## NbW3C2N2 [Pmm2], +2% biaxial strain parallel to (001), zero out-of-plane strain
r2SCAN results
mean distance to the closest neighbouring atom: 2.205 Å
shortest bond length from C to its first coordination sphere: 2.166 Å
maximum first-shell bond length around carbon: 2.284 Å

## ZrH2 [Fm-3m], using the TiH2 cell parameters
PBE results
mean distance to the closest neighbouring atom: 1.915 Å
mean bond length between the Zr site and its 8 nearest neighbours: 1.915 Å

## BiSb3Te6 [R3m], -3.6% uniaxial strain along [1-100], other dimensions held
PBE+D3(BJ) results
mean distance to the closest neighbouring atom: 3.003 Å
shortest bond length from Sb to its first coordination sphere: 2.962 Å
maximum first-shell bond length around antimony: 3.136 Å

## Fe6ZnSi [P2/m], uniaxially strained by +1.6% along [100], zero transverse strain
PBE results
mean distance to the closest neighbouring atom: 2.444 Å
shortest bond length from Zn to its first coordination sphere: 2.476 Å
maximum first-shell bond length around zinc: 3.051 Å

## TaNbC2 [P-6], using the TaNbN2 cell parameters
r2SCAN results
mean distance to the closest neighbouring atom: 2.123 Å
mean bond length between the C site and its 5 nearest neighbours: 2.146 Å

## Re2SSe3 [P3m1], using the W2SSe3 cell parameters
PBE+D3(BJ) results
mean distance to the closest neighbouring atom: 2.483 Å
mean bond length between the Re site and its 6 nearest neighbours: 2.502 Å

## Ba2SnZrO6 [P4/mmm], using the Ba2SnTiO6 cell parameters
PBE results
mean distance to the closest neighbouring atom: 2.220 Å
mean bond length between the Zr site and its 6 nearest neighbours: 2.062 Å

## Ta2O5 [Cmmm], +3% uniaxial strain along [100], other dimensions held
PBE results
mean distance to the closest neighbouring atom: 1.971 Å
shortest bond length from Ta to its first coordination sphere: 1.933 Å
maximum first-shell bond length around tantalum: 2.222 Å

## YGa3 [P63/mmc]
PBEsol results
remark: doubtful
mean distance to the closest neighbouring atom: 2.817 Å

## NbTi5C2N2 [C2], +2% biaxial strain parallel to (001), zero out-of-plane strain
r2SCAN results
mean distance to the closest neighbouring atom: 2.129 Å
shortest bond length from N to its first coordination sphere: 2.118 Å
maximum first-shell bond length around nitrogen: 2.175 Å

## ZnCdTe2 [R3m], +2.25% biaxial strain parallel to (0001), zero out-of-plane strain
PBE results
mean distance to the closest neighbouring atom: 2.771 Å
shortest bond length from Zn to its first coordination sphere: 2.694 Å
maximum first-shell bond length around zinc: 2.789 Å

## ZrHfO4 [P2/c], using the ZrTiO4 cell parameters
PBE results
mean distance to the closest neighbouring atom: 2.007 Å
mean bond length between the Hf site and its 6 nearest neighbours: 2.039 Å